Task: estimate the optB88-vdW result for high quartz (SiO2) (-1.6% uniaxial strain along [0001]) (remark: doubtful).
Answer: hole conductivity effective mass (directional harmonic mean) 2.939 m_e

Task: estimate the AK13 result for ordered Ga0.875Al0.125Te0.25Se0.75 in P3m1, trigonal (+1% uniaxial strain along [1-100]).
Answer: hole conductivity effective mass (directional harmonic mean) 0.636 m_e

Task: estimate the r2SCAN result for Sn2ZrPbO6 in P4mm, tetragonal (at 7.5 GPa) (remark: doubtful).
Answer: hole conductivity effective mass (directional harmonic mean) 0.717 m_e

Task: estimate the rVV10 result for C6H8O4 in P1 (at 3 GPa) (remark: doubtful).
Answer: hole conductivity effective mass (directional harmonic mean) 4.029 m_e